First-principles data

Crystal; Space group; System; Functional; Remark; Result
monoclinic HfO2; P21/c; Al on Hf's site next to interstitial H, net spin 1 μB at charge -1 and 0 μB at charge -2, in a metastable form at charge -1; HSE06; "one charge is never the lowest (negative U); it has rearranged away from the named sites; one vibration describes it poorly; the host also self-traps holes; such values missed their lab check"; full width at half maximum of the emission band at 0 K for hole capture at charge -2 0.55 eV
beta-Si3N4; P63/m; Fe on Si's site, net spin 4 μB at charge 0 and 5 μB at charge -1; DD-r²SCAN; "the spin is unsure; may be a broken-symmetry spin state; such values missed their lab check"; PL FWHM (0 K, electron capture, initial charge 0) 0.63 eV
diamond cubic Si; Fd-3m; interstitial N, net spin 1 μB at charge 0 and 0 μB at charge -1, in a metastable form at charge 0; r2SCAN; such values missed their lab check; PL FWHM (0 K, electron capture, initial charge 0) 0.09 eV
low quartz (SiO2); -; interstitial Au (Au_i), overall spin moment 1 μB when the defect charge is 0, 0 μB when it is -1, metastable arrangement when it is 0; HSE06; "one charge is never the lowest (negative U); such values missed their lab check"; "PL FWHM (0 K, electron capture, initial charge 0) 0.57 eV; full width at half maximum of the emission band at 0 K for hole capture at charge -1 0.55 eV"
4H-SiC; P63mc; Au on Si's site, on the hexagonal site of Si, net spin 2 μB at charge -1 and 1 μB at charge -2; r2SCAN; such values missed their lab check; "PL FWHM (0 K, electron capture, initial charge -1) 0.29 eV; full width at half maximum of the emission band at 0 K for hole capture at charge -2 0.30 eV"
wurtzite GaN; P63mc; Pb on Ga's site, net spin 0 μB at charge +1 and 1 μB at charge 0; DD-r²SCAN; such values missed their lab check; full width at half maximum of the emission band at 0 K for hole capture at charge 0 0.52 eV